Simulation summary

When neutral Se_Te (site 2 of 2) in ordered TlSe0.125S0.5Te0.375 [Cmm2, No. 35] (32-atom cell, μ_i = μ_i(pure element)) is calculated with PET-OMat-S (machine-learned potential), the formation energy is -0.21 eV.